DFT results

r2SCAN meta-GGA run on MgBe2SeS2 (space group Cc) finished: calculated bandgap energy = 3.33 eV
AM05 run on BaNi3Cu2 (space group P6/mmm) finished: calculated bandgap energy = 0.00 eV
r2SCAN meta-GGA run on LaNiZnSi (space group R3m), on the lattice of LaNiZnAl finished: avg. NN distance r_NN = 2.608 Å, average distance from the Si site to its 6 nearest neighbors = 2.550 Å
HSE06 hybrid DFT run on Ca2ZnCd3Ga2Al2 (space group C2), +1.5% shear strain between [001] and [010] finished: calculated bandgap energy = 0.00 eV
r2SCAN+D3(BJ) run on Rb2BaCd2O4 (space group C2/m) finished: mean high-frequency relative permittivity = 3.529, long-wavelength index of refraction (isotropic average) = 1.879
DFT (PBEsol) run on InAl3P2Sb2 (space group R3m) (remark: without LO-TO splitting) finished: highest-frequency Γ mode without LO–TO splitting = 423 cm^-1
rev-vdW-DF2 run on Cd2HfSnO6 (space group R3), +3% biaxial strain in the (0001) plane finished: calculated bandgap energy = 1.70 eV
HSE06 hybrid DFT run on HfGeSe4 (space group I4_1/a), -1.2% uniaxial strain along [100] finished: calculated bandgap energy = 0.00 eV